DFT results

[DFT (PBE)] PdPtS2 [Pmm2], substitutional In impurity at the Pd site (site 2 of 3), 1 in 6: calculated gap between filled and empty levels = 0.000 eV
[PBE+D3(BJ)] WMoS3Te [P3m1]: calculated gap between filled and empty levels = 0.000 eV
[DFT (PBE)] GaBAs2 [P-4m2], substitutional Te impurity at the B site, 1 in 8 (remark: doubtful: the moment doesn't fit the electron count, so bands are partly filled on this k-mesh): calculated gap between filled and empty levels = 0.000 eV, calculated widest gap near the Fermi level = 0.246 eV
[HSE06 hybrid DFT] LiCr3O8 [Pnnm], neutral vacancy on the O sublattice (site 1 of 3), 48-atom cell (remark: not the ground state): calculated gap between filled and empty levels = 1.897 eV, net spin moment of the cell = 14 μB, largest spin moment on one atom = 2.386 μB
[DFT (PBE)] Si6Ge5Sn [P3m1], substitutional Ga impurity at the Si site (site 4 of 6), 16.7% Ga: calculated gap between filled and empty levels = 0.000 eV
[DFT-LDA] In2SeS [P-6m2], substitutional Sb impurity at the Se site, 12.5% Sb: calculated gap between filled and empty levels = 0.000 eV
[PBE0@PBE] CaZrTa2O8 [C2], neutral vacancy on the O sublattice (site 2 of 4), 24-atom cell: calculated gap between filled and empty levels = 2.634 eV
[PBE0@PBE] calcite LuBO3, substitutional Ge impurity at the B site, 1 in 6: calculated gap between filled and empty levels = 2.376 eV, net spin moment of the cell = 1 μB, largest spin moment on one atom = 0.221 μB
[DFT (PBE)] Ge7Si3 [R3m], substitutional Mn impurity at the Si site (site 2 of 3), 11.1% Mn (remark: doubtful: the moment doesn't fit the electron count, so bands are partly filled on this k-mesh): calculated gap between filled and empty levels = 0.000 eV
[PBE+D3(BJ)] Ga2AsSb [Pmm2], neutral Sb on the As site (site 2 of 2), 24-atom cell: calculated gap between filled and empty levels = 0.000 eV
[DFT (PBEsol)] Cu2InAlO4 [P-3m1], substitutional Ge impurity at the Al site, 1 in 4: calculated gap between filled and empty levels = 0.000 eV
[DFT-LDA] WMo3S4Te4 [P3m1]: calculated gap between filled and empty levels = 0.000 eV